O2 adsorbed on Ru(0001) with a precoverage of 9.8 CO nm⁻² (surface cell area 1.02 nm²) was studied in rev-vdW-DF2, where its net adsorbate charge (Bader partitioning of the electron density) equals -0.80 e, its Δφ on adsorption equals 0.11 eV and its harmonic ν_max of the adsorbate equals 634 1/cm. CH3C(O)O on Ir(100) was studied in rev-vdW-DF2, where its net adsorbate charge (Bader partitioning of the electron density) equals -0.45 e, its adsorption-induced work function shift Δφ for a surface area of 1.19 nm² per adsorbate equals -0.75 eV and its harmonic ν_max of the adsorbate equals 3076 1/cm. Within rev-vdW-DF2, SiH2CH3/Si-terminated Mo3Si(110) with an I precoverage of 5.9 nm⁻² (surface cell area 1.35 nm²) is found to have a net adsorbate charge (Bader partitioning of the electron density) of -0.16 e, a Δφ on adsorption of 0.06 eV and a harmonic ν_max of the adsorbate of 3040 1/cm. Within rev-vdW-DF2, SiH3SiHSiH3 on δ-Ni2Si(100) in the b < a < c setting, Ni-terminated, precovered with CH2CHCH2 (2.9 nm⁻²) (surface cell area 1.05 nm²) (remark: the layer rearranges into a higher form than its reference, and a lower one may exist; an adsorbate has partly split; an adsorbed state may be short-lived) is found to have a net adsorbate charge (Bader partitioning of the electron density) of 0.22 e, a Δφ on adsorption of 0.20 eV and a harmonic ν_max of the adsorbate of 2157 1/cm. Within rev-vdW-DF2, AlH(CH3)2 on the Al/Ni-terminated (110) surface of NiAl at an initial CH3 coverage of 7.5 nm⁻² (surface cell area 0.94 nm²) (remark: the layer rearranges into a lower form than its reference; an adsorbed state may be short-lived) is found to have a net adsorbate charge (Bader partitioning of the electron density) of 0.11 e, a Δφ on adsorption of 0.23 eV and a harmonic ν_max of the adsorbate of 3115 1/cm. SiH2Cl on the Ni/Si-terminated (111) surface of NiSi at an initial CO coverage of 8.6 nm⁻² (surface cell area 1.16 nm²) was studied in rev-vdW-DF2 (remark: the layer rearranges into a higher form than its reference, and a lower one may exist), where its net adsorbate charge (Bader partitioning of the electron density) equals 0.10 e, its Δφ on adsorption equals 0.03 eV and its harmonic ν_max of the adsorbate equals 2186 1/cm. CHNH2* on Si-terminated Mo5Si3(110) was studied in rev-vdW-DF2, where its net adsorbate charge (Bader partitioning of the electron density) equals -1.20 e, its adsorption-induced work function shift Δφ for a surface area of 1.01 nm² per adsorbate equals -0.78 eV and its harmonic ν_max of the adsorbate equals 3381 1/cm. Within r2SCAN+rVV10, AlMe2(OiPr) adsorbed on fluorinated bixbyite In2O3(111), with 3.4 bridging F per nm² (intact molecule, surface coverage 0.56 nm^-2) (remark: at best metastable, as a reacted form is lower in r2SCAN+rVV10) is found to have a Bader net charge on the adsorbed molecule or its fragments of 0.14 e and a vacuum level shift ΔE_vac due to adsorption of -0.15 eV. Within rev-vdW-DF2, SiH3SiH2 adsorbed on Mo(321) with a precoverage of 3.6 N(CH3)2 nm⁻² (surface cell area 1.11 nm²) (remark: an adsorbed state may be short-lived) is found to have a net adsorbate charge (Bader partitioning of the electron density) of -0.61 e, a Δφ on adsorption of 0.26 eV and a harmonic ν_max of the adsorbate of 2126 1/cm. Cu(cyclo[CCH2CH2CHCHCH2CH2CH]) adsorbed on Al/Cu-terminated θ-CuAl2(101) was studied in rev-vdW-DF2, where its net adsorbate charge (Bader partitioning of the electron density) equals -1.17 e, its adsorption-induced work function shift Δφ for a surface area of 1.41 nm² per adsorbate equals -0.66 eV and its harmonic ν_max of the adsorbate equals 3039 1/cm. SiH3SiH2 adsorbed on Si-terminated CoSi2(111) precovered with 9.0 Cl per nm² (1.12 nm² cell) was studied in rev-vdW-DF2 (remark: the layer rearranges into a higher form than its reference, and a lower one may exist; an adsorbed state may be short-lived; may include a further rebuilding of the surface), where its net adsorbate charge (Bader partitioning of the electron density) equals 0.10 e, its Δφ on adsorption equals -0.52 eV and its harmonic ν_max of the adsorbate equals 2202 1/cm. Within rev-vdW-DF2, CH3C(O)2CHC(CH)O adsorbed on Rh(100) is found to have a net adsorbate charge (Bader partitioning of the electron density) of -1.34 e, an adsorption-induced work function shift Δφ for a surface area of 1.16 nm² per adsorbate of -0.28 eV and a harmonic ν_max of the adsorbate of 3041 1/cm. Within r2SCAN+rVV10, OH adsorbed on hydroxylated tetragonal SrTiO3(001), SrO-ended, with 3.3 OH that bridge two Sr and 3.3 lattice OH per nm² (coverage 0.83 per nm², intact) (remark: the real surface's reconstruction is left out; the surface is metastable, as it has a lower form) is found to have a Bader net charge on the adsorbed molecule or its fragments of -0.46 e, a vacuum level shift ΔE_vac due to adsorption of 0.31 eV and a magnitude of the net Hirshfeld spin moment on the adsorbate of 0.47 μB. Within rev-vdW-DF2, SiH3N(CH3)2 adsorbed on Si-terminated TaSi2(10-12) precovered with 7.9 Cl per nm² (1.53 nm² cell) (remark: the surface itself rearranges; the layer rearranges into a higher form than its reference, and a lower one may exist; an adsorbed state may be short-lived; it may split as it lands; the layer has a lower arrangement that the search missed; may include a further rebuilding of the surface) is found to have a net adsorbate charge (Bader partitioning of the electron density) of -0.56 e, a Δφ on adsorption of -0.43 eV and a harmonic ν_max of the adsorbate of 3090 1/cm. Within rev-vdW-DF2, RuCl2(CO)3/Al-terminated RuAl(100) with an Cl precoverage of 3.7 nm⁻² (surface cell area 1.07 nm²) (remark: the search may have missed a lower arrangement of the layer) is found to have a net adsorbate charge (Bader partitioning of the electron density) of -1.71 e, a Δφ on adsorption of -0.38 eV and a harmonic ν_max of the adsorbate of 2053 1/cm. SiH2CH3 adsorbed on Si-terminated MnP-type RhSi(011) (axes b < a < c) precovered with 4.4 CH2CHCH2 per nm² (1.58 nm² cell) was studied in rev-vdW-DF2, where its net adsorbate charge (Bader partitioning of the electron density) equals 0.29 e, its Δφ on adsorption equals -0.07 eV and its harmonic ν_max of the adsorbate equals 3027 1/cm. Within rev-vdW-DF2, the COOH adsorbate on a Si/Ti-terminated (131) slab of C54-type TiSi2 (bulk axes a < b < c) is found to have a net adsorbate charge (Bader partitioning of the electron density) of -1.36 e, an adsorption-induced work function shift Δφ for a surface area of 1.11 nm² per adsorbate of -0.02 eV and a harmonic ν_max of the adsorbate of 3464 1/cm. Al(C2H5)(dmap) adsorbed on Al-terminated Ni2Al3(10-11) (dmap: 1-dimethylamino-2-propoxide) was studied in rev-vdW-DF2, where its net adsorbate charge (Bader partitioning of the electron density) equals -0.56 e, its adsorption-induced work function shift Δφ for a surface area of 1.93 nm² per adsorbate equals -0.92 eV and its harmonic ν_max of the adsorbate equals 3053 1/cm. Within rev-vdW-DF2, SiH2Cl/Si-terminated NiSi2(111) with an Cl precoverage of 9.5 nm⁻² (surface cell area 1.15 nm²) (remark: the surface itself rearranges; the layer rearranges into a higher form than its reference, and a lower one may exist) is found to have a net adsorbate charge (Bader partitioning of the electron density) of 0.16 e, a Δφ on adsorption of -0.06 eV and a harmonic ν_max of the adsorbate of 2256 1/cm. Within r2SCAN+rVV10, NH2/m-ZrO2(001) (clean surface) (intact molecule, surface coverage 0.93 nm^-2) (remark: the surface is metastable, as it has a lower form) is found to have a Bader net charge on the adsorbed molecule or its fragments of -0.28 e, a vacuum level shift ΔE_vac due to adsorption of -0.40 eV and a magnitude of the net Hirshfeld spin moment on the adsorbate of 0.45 μB. SiH3SiHSiH3 on the Co/Si-terminated (100) surface of CoSi at an initial PF3 coverage of 4.3 nm⁻² (surface cell area 1.17 nm²) was studied in rev-vdW-DF2 (remark: an adsorbate has partly split), where its net adsorbate charge (Bader partitioning of the electron density) equals 0.08 e, its Δφ on adsorption equals -0.40 eV and its harmonic ν_max of the adsorbate equals 2223 1/cm. Within r2SCAN+rVV10, GaMe3 adsorbed on α-cristobalite SiO2(101) with 4.9 Cl per nm² (intact molecule, surface coverage 0.61 nm^-2) (remark: at best metastable, as a reacted form is lower in r2SCAN+rVV10) is found to have a Bader net charge on the adsorbed molecule or its fragments of 0.00 e and a vacuum level shift ΔE_vac due to adsorption of 0.04 eV. tricarbonyl(1,3-cyclohexadiene)ruthenium adsorbed on bare Cu(111) (coverage 1.14 per nm², intact) was studied in r2SCAN+rVV10 (remark: partly dissociated, with a bond stretched by over 18%; at best metastable, as a reacted form is lower in r2SCAN+rVV10), where its Bader net charge on the adsorbed molecule or its fragments equals -0.39 e and its ΔΦ equals -0.70 eV. Within rev-vdW-DF2, atomic Al adsorbed on Al-terminated γ-TiAl(110) precovered with 15.3 Al per nm² (1.37 nm² cell) is found to have a net adsorbate charge (Bader partitioning of the electron density) of -0.05 e, a Δφ on adsorption of 0.01 eV and a harmonic ν_max of the adsorbate of 188 1/cm.